Computed values

With r2SCAN, we obtain for triclinic La5Mn5O16(-112) [P1, triclinic] an E_surf of 1.2 J m⁻². Calculations on tetragonal ThSiS [I4/mmm, tetragonal] with r2SCAN+rVV10 yield an A({001})/A_total from the Wulff construction of 42.6 %. Calculations on Al2SnO5 [Cmcm] with r2SCAN (remark: without LO-TO splitting) yield a highest-frequency Γ mode without LO–TO splitting of 880 cm-1. With RPBE, we obtain for the (103) surface of ErMn2Ge2 [I4/mmm] an energy of hydrogen adsorption with the revised Perdew–Burke–Ernzerhof (RPBE) functional of 0.089 eV, a ΔE_CO* (RPBE) of -0.87 eV and a RPBE ΔΔE_ads (H − CO) of 0.96 eV. Calculations on monoclinic NaYMgWO6 [P2_1, monoclinic] with an optimally tuned hybrid (PBE-based) yield an optimally tuned α_SR of 26.4 % and a quadratic spread of the Wannier function used to tune the functional of 1.20 Å². Calculations on rhombohedral HgCdTeS [R3m, rhombohedral] with HSE06 yield a calculated smallest direct band-gap energy E_g,dir of 0.31 eV. With r2SCAN+rVV10, we obtain for Hf3ZrC4 [Pm-3m] a bulk modulus K of 245 GPa. With r2SCAN+rVV10, we obtain for K2SiSe4 [C2/m] a magnetization M of 0.0 Bohr magnetons per atom. With r2SCAN+rVV10, we obtain for triclinic TlAs [P-1, triclinic] a magnetization M of 0.0 Bohr magnetons per atom. With r2SCAN, we obtain for Ho3GeSi4 [P-62c] a mass density of 7.13 g/cm3, an energy above the lowest-energy combination of other phases of 16 meV per atom and a total DOS at the Fermi energy of 0.24 per eV per atom. Calculations on tetragonal Mg7CdAl16Ge8N32 [I-42m, tetragonal] with r2SCANh yield a calculated band gap of 4.4 eV. With r2SCAN, we obtain for tetragonal Ag4SbSe5 [I4/m, tetragonal] a magnetization M of 0.0 Bohr magnetons per atom. With r2SCAN, we obtain for trigonal Au4ZnIn2Sn3 [P3m1, trigonal] a bulk modulus K of 70 GPa. Calculations on monoclinic MgHgF4 [P2_1/c, monoclinic] with r2SCAN+rVV10 yield an E_form of -2.7 eV/atom. With r2SCAN+rVV10, we obtain for the (010) surface of NaSbBr4 [C2/c] an E_surf of 0.1 J m⁻². Calculations on orthorhombic Sc2SnO [Pnma, orthorhombic] with r2SCAN+rVV10 yield a mass density of 4.84 g/cm3, an energy above the lowest-energy combination of other phases of 97 meV per atom, a crystal binding energy relative to isolated atoms of 5.67 eV/atom and a total DOS at the Fermi energy of 0.42 per eV per atom.